[LDA] monoclinic (P21/c) Hf0.5Zr0.5O2 with Zn on 6.25% of the cation sites and W on 6.25% of the cation sites, stress-free, one quasi-random Hf14Zr14Zn2W2O64 cell (remark: not checked against measurements): energy relative to the polar Pca21 phase = -38.7 meV per formula unit
[B3LYP-D4/C-PCM with 12 explicit outer waters] aqueous [Co(C4H5O6)(H2O)4]²⁺, octahedral, singlet, ligand bound by 1 alcohol OH and 1 carboxyl O, protonated at alcohol O, carboxyl O and coordinated alcohol O; ligand, in any protonation state: L-tartrate: mean bond length from Co to the ligand's carboxyl O = 1.862 Å, mean bond length from Co to the ligand's alcohol OH = 1.903 Å, mean bond length from Co to water = 1.925 Å, number of hydrogen bonds donated to the outer waters = 9, number of hydrogen bonds accepted from the outer waters = 4
[r²SCAN+rVV10] antimonselite (Sb2Se3), Zn interstitial: Bader charge of the Zn atom (defect charge +2) = 0.81 e, Bader charge of the Zn atom (defect charge 0) = 0.63 e
[r2SCAN] B1 MgO, Tc replacing Mg, M_tot = 1 μ_B at q = 0, M_tot = 0 μ_B at q = -1 (remark: the carrier changes its orbital on the way; such barriers missed their lab check, and real ones can be far lower): classical capture barrier from the configuration-coordinate curves (electron capture at charge 0) = 0.00 eV, Marcus capture barrier (electron capture at charge 0) = 0.00 eV, Marcus capture barrier (hole capture at charge -1) = 2.40 eV
[HSE06 (relaxed in HSE06)] interstitial F in non-crystalline In-Ga oxide of metal ratio In:Ga = 2:1 (remark: a learned potential made the glass; not checked against measurements; a lower hop is often missed; one hop doesn't show how mobile it is): standard deviation over sites of the lowest single-hop barrier (charge -1, F moves to another place) = 0.53 eV
[r2SCAN] tetragonal MoSi2 (I4/mmm, tetragonal), Be replacing Mo, chemical potentials bounded by the elemental phases or spontaneous vacancy formation, competing compounds not considered (remark: not checked against measurements; may not be converged with the cell's size): solution energy (Mo-rich, Be from bulk Be) = 4.19 eV, solution energy (Si-rich, Be from bulk Be) = 2.78 eV
[r2SCAN] cubic InSb (F-43m, cubic), shear plane (111), shear direction [11-2], remaining stresses zero: stiffness of the softest long-wavelength acoustic wave (at 28% shear strain) = 2.5 GPa
[HSE06 at r²SCAN's lattice] α-SnO, K replacing Sn adjacent to the H interstitial, charge 0, C1 but nearly Cs symmetry, local vibrational mode: the 3rd highest of 3, a bend or wag of H across its bond to O (remark: the structure may be metastable in r2SCAN): harmonic wavenumber = 797 cm-1
[RPBE//r²SCAN+rVV10] clean Sc2O3(111) surface of the bixbyite phase, reaction Sc(Me2amd)* + H(Me2amd)(g) → Sc(Me2amd)2* + H* (on O) (Me2amd = N,N'-dimethylacetamidinate) at a top Sc atom (originally bonded to 5 O), cell area 1.67 nm² (remark: not checked against measurements; a state may be metastable): reaction energy of the ligand's uptake = 1.10 eV
[RPBE//rev-vdW-DF2] H2O2* dissociation to OOH* + H* on N(CH3)2/Mo(110) with 4.5 N(CH3)2 species/nm², A = 1.12 nm² (remark: the path may rise further; only an estimate, as no saddle converged; further bonds break past the saddle; the top lies below the separated reactants or products): reverse activation barrier from the separately adsorbed products = -0.02 eV, energy of the transition state relative to the gas-phase reactant = 0.50 eV
[PBEsol on HSE06 geometries] zinc blende Si0.5Ge0.5 (F-43m, cubic), Mn replacing Si, an ordered alloy, charge 0, spin 3/2, about C3v symmetry, nucleus: Si with 4 Ge at 2.38 to 2.40 Å, 3.92 Å from the atom with the most spin, mean of 3 alike (remark: may be spin-contaminated; sensitive to the k-mesh): net spin on the atom (in its Voronoi cell) = 0.006 electrons
[PBEsol on HSE06 geometries] SiO2 on 4H-SiC(11-20), Si on C's site (charge +2; 0.3 Å into the 4H-SiC from the interface; nearest its centre are Si at 0.0 Å, O at 1.6 Å and C at 1.7 Å) in a stack (remark: atoms' shifts narrowly missed their lab check; one small model of the interface; includes a wider rearrangement of the stack; atoms move off their sites): initial-state O 1s binding-energy shift caused by the defect (one atom 3.6 Å from the defect's centre) = 0.44 eV, initial-state Si 2p binding-energy shift caused by the defect (mean over 2 atoms 3.6 Å from the defect's centre) = 1.18 eV
[r2SCAN] amorphous In-Ga-Zn oxide (In:Ga:Zn = 4:1:1), O atom (bonded to 4 In; 3.73 Å from the defect) at an O vacancy holding one H (charge +1; as H on metal; the missing O was bonded to 4 In; nearest metals In at 2.1 Å, In at 2.2 Å, In at 2.3 Å, In at 2.8 Å and In at 3.8 Å) (remark: not checked against measurements; a learned potential made the glass; without the cell's charged background, about 0.2 eV higher per unit of positive charge; with the core hole its sign may differ): initial-state O 1s binding-energy shift (relative to its element's mean in the defect-free film) = 0.16 eV, initial-state O 1s binding-energy shift (relative to the same atom without the defect) = 0.01 eV
[HISS] oxygen interstitial close to the amorphous HfO2/amorphous In2O3 interface, inside the amorphous In2O3 film, 5.0 Å off interface 2, +2 state bonded to 2 indium and 1 oxygen, -2 state bonded to 3 indium (remark: one site in one model; a metastable level in HSE06; includes a wider rearrangement of the stack; not converged with the cell's size; the same calculation in HSE06 missed its lab check): transition level above valence band of amorphous In2O3 (-1/-2) = 1.92 eV
[r²SCAN with HSE06 band edges] Al8SbAs7 (F-43m), Fe on Al's site, an ordered alloy, on the 16e site with 3 As + 1 Sb neighbours at a mean 2.49 Å, in the growth that favours it most, with chemical potentials relative to the elements of -0.07 eV for Fe and -0.54 eV for Al (remark: the defect may not keep this charge in a larger cell; not checked against measurements): formation energy with Fermi level at valence band top (charge +2) = 1.77 eV
[r2SCAN] amorphous InGaZnO4, O atom (bonded to 2 In, 1 Ga and 1 Zn; 2.74 Å from the defect) at an O vacancy (charge +2; the missing O was bonded to 2 In and 2 Ga; nearest metals In at 2.2 Å, Ga at 2.3 Å, Ga at 2.4 Å, In at 2.7 Å and Ga at 3.3 Å) (remark: not checked against measurements; a learned potential made the glass; without the cell's charged background, about 0.2 eV higher per unit of positive charge; with the core hole its sign may differ): initial-state O 1s binding-energy shift (relative to its element's mean in the defect-free film) = 0.95 eV, initial-state O 1s binding-energy shift (relative to the same atom without the defect) = 0.43 eV